DFT results

1. F6Na2Pd [No. 150]: DFT (r2SCAN) largest longitudinal piezoelectric stress coefficient 0.05 C/m², largest longitudinal piezoelectric strain coefficient 1.8 pC/N, largest longitudinal piezoelectric voltage coefficient 44.0 mV m/N, largest piezoelectric shear coefficient 3.7 pC/N, hydrostatic piezoelectric coefficient 0.0 pC/N, largest coupling of a longitudinal thickness vibration 0.1 %